First-principles data

With optB88-vdW, we obtain for GeSiSn2 (space group R-3m) an elastic tensor component C33 of 92.04 GPa and an elastic tensor component C44 of 26.13 GPa.
Calculations on Ag2Mg3Zn (space group P6_3/mmc) with PBEsol yield an elastic tensor component C33 of 109.2 GPa, an elastic tensor component C44 of 27.52 GPa, a highest zone-center phonon frequency of the computed cell of 412.6 cm^-1, an isotropic Poisson ratio (VRH) of 0.301, a longitudinal wave velocity of the polycrystalline aggregate of 4.028 km/s and a S-wave velocity of the polycrystalline material of 2.149 km/s.
With PBEsol, we obtain for diindium pentatelluride (space group I4/m) an elastic tensor component C33 of 53.88 GPa, an elastic tensor component C44 of 12.15 GPa, a highest zone-center phonon frequency of the computed cell of 187.3 cm^-1, an isotropic Poisson ratio (VRH) of 0.192, a longitudinal wave velocity of the polycrystalline aggregate of 2.541 km/s and a S-wave velocity of the polycrystalline material of 1.569 km/s.
With PBEsol, we obtain for BrClCuLi (space group P3m1) an elastic tensor component C33 of 58.28 GPa, an elastic tensor component C44 of 5.86 GPa, an isotropic Poisson ratio (VRH) of 0.388, a longitudinal wave velocity of the polycrystalline aggregate of 3.660 km/s, a S-wave velocity of the polycrystalline material of 1.564 km/s and a Debye temperature derived from elastic moduli of 191.3 K.
Calculations on barium iron tantalate (space group P4/mmm) with PBE yield an elastic tensor component C33 of 162.3 GPa, an elastic tensor component C44 of 87.86 GPa and an isotropic Poisson ratio (VRH) of 0.242.
With PBEsol, we obtain for O4SiSn (space group I4_1md) an elastic tensor component C33 of 569.9 GPa, a highest zone-center phonon frequency of the computed cell of 855.0 cm^-1, an isotropic Poisson ratio (VRH) of 0.308, a longitudinal wave velocity of the polycrystalline aggregate of 7.676 km/s, a S-wave velocity of the polycrystalline material of 4.040 km/s and a Debye temperature derived from elastic moduli of 623.5 K.
Calculations on AgCo2Ta (space group P4/mmm) with PBE yield an elastic tensor component C33 of 281.1 GPa and an elastic tensor component C44 of 134.3 GPa.
With PBE, we obtain for NRuTa (space group P4/nmm) an elastic tensor component C33 of 414.1 GPa and an elastic tensor component C44 of 131.0 GPa.
With r2SCAN+rVV10, we obtain for Al2NP (space group R3m) an elastic tensor component C33 of 303.9 GPa and an elastic tensor component C44 of 57.85 GPa.
Calculations on CaLiMg2 (space group P4/mmm) with PBEsol yield an elastic tensor component C33 of 41.90 GPa, an elastic tensor component C44 of 27.24 GPa, an isotropic Poisson ratio (VRH) of 0.215, a longitudinal wave velocity of the polycrystalline aggregate of 5.718 km/s, a S-wave velocity of the polycrystalline material of 3.446 km/s and a Debye temperature derived from elastic moduli of 387.0 K.
With LDA, we obtain for Cu2ZnGeSe4 (space group I-4) an elastic tensor component C33 of 102.8 GPa and an elastic tensor component C44 of 43.76 GPa.
With PBEsol, we obtain for AgCuSn (space group I4/mmm) an elastic tensor component C33 of 166.7 GPa, an elastic tensor component C44 of 9.50 GPa, an isotropic Poisson ratio (VRH) of 0.399, a longitudinal wave velocity of the polycrystalline aggregate of 3.590 km/s, a S-wave velocity of the polycrystalline material of 1.470 km/s and a Debye temperature derived from elastic moduli of 189.6 K.
Calculations on Ba2Cl6Sr (space group P-62m) with PBEsol yield an elastic tensor component C33 of 57.60 GPa, an elastic tensor component C44 of 20.10 GPa, a highest zone-center phonon frequency of the computed cell of 227.9 cm^-1, a BaCl2–SrCl2 mixing energy (P-62m endmembers as reference) of -5.898 meV/atom, an isotropic Poisson ratio (VRH) of 0.307 and a longitudinal wave velocity of the polycrystalline aggregate of 4.024 km/s.